DFT results

Calculations on a 2D sheet of TiSe2 (parallel bilayer, Se-on-Ti stacking) with HSE06 yield a computed E_g (direct) of 1.519 eV.
With HSE06, we obtain for a 2D sheet of WSe2 (parallel bilayer, Se-on-W stacking) (remark: doubtful: the step to a band edge, which was taken from another method's bands, may not hold here) a computed E_g (direct) of 2.171 eV.
Calculations on a sheet of GaSe (two layers, turned 180°, Se over a hollow) with HSEsol yield a computed E_g (direct) of 2.272 eV.
Calculations on a 2D sheet of InSe (bilayer, parallel stacking, Se above a hollow site) with HSEsol yield a computed E_g (direct) of 1.749 eV.
With HSE06, we obtain for a 2D sheet of BP a computed E_g (direct) of 1.345 eV.
With MS2, we obtain for a sheet of BiSbSe3 (two layers, turned 180°, Se over Sb) a computed E_g (direct) of 0.583 eV.
With HSE06+D3(BJ)-ATM, we obtain for a sheet of HfSe2 (two layers, parallel, Se over Se) a computed E_g (direct) of 2.225 eV.
Calculations on a 2D sheet of SnZnTe2 (parallel bilayer, Te-on-Zn stacking) with r²SCAN+D3(BJ) yield a computed E_g (direct) of 0.761 eV.
Calculations on a 2D sheet of MoSeTe (parallel bilayer, Se-on-Te stacking) with HSE06 yield a computed E_g (direct) of 1.319 eV.
Calculations on a sheet of CdCl2 with PBEsol+D3 yield a computed E_g (direct) of 3.900 eV.
With HSE06, we obtain for a 2D sheet of PtSSe (parallel-stacked bilayer, Se on top of Se) a computed E_g (direct) of 1.461 eV.
Calculations on a sheet of SiSSe (two layers, turned 180°, Se over Si) with HSE06@PBE yield a computed E_g (direct) of 1.909 eV.